Calculated properties

Mn2SSe in R-3m, P substituting for Se, 1 in 7 | PET-OMat-S (machine-learned potential) | substitution energy E_sub 0.25 eV
griceite (lithium fluoride), Se_{F} center, sublattice concentration 1/16 | SevenNet-l3i5 (machine-learned potential) (remark: doubtful) | substitution energy E_sub 6.86 eV
Ge3Si3N8 in P-6, C_{N} center (next to 3 Ge), sublattice concentration 1/16 | MACE-MPA-0+D3(BJ) (machine-learned potential) | substitution energy E_sub 2.48 eV
Nb in Im-3m, W substituting for Nb, 1 in 32 | r2SCAN meta-GGA | substitution energy E_sub -0.06 eV
Li2InAlSe4 in I-4, Si_{Al} center, sublattice concentration 1/4 | DFT (PBEsol) | substitution energy E_sub 2.45 eV
GeBi2Te4 in R-3m, Al substituting for Ge, 1 in 4 | MACE-MPA-0 (machine-learned potential) (remark: doubtful: it includes the strain energy of another functional's geometry) | substitution energy E_sub -0.29 eV
zinc germanium nitride (ZnGeN2) in P3m1, C_{N} center (next to 1 Ge and 3 Zn), sublattice concentration 1/18 | SevenNet-l3i5+D3(BJ) (machine-learned potential) | substitution energy E_sub 3.39 eV
GeSi5 in C2/m, Sb_{Si} center (site 2 of 5), sublattice concentration 1/30 | PET-OMAD-S (machine-learned potential) | substitution energy E_sub 0.73 eV
Mo4S5Se3 in P3m1, Fe_{Mo} center (site 1 of 4), sublattice concentration 1/12 | SevenNet-0+D3(BJ) (machine-learned potential) | substitution energy E_sub 2.12 eV
GeSiC2 in P-4m2, Bi substituting for Ge, 1 in 8 | DFT (PBE) | substitution energy E_sub 4.40 eV
rutile manganese difluoride in P42/mnm, Ni_{Mn} center, sublattice concentration 1/8 | DFT (PBEsol) | substitution energy E_sub 1.66 eV
GeBi2S2Te2, As_{S} center (6-fold site) in a sheet, sublattice concentration 1/8 | DFT (PBEsol) | substitution energy E_sub 1.14 eV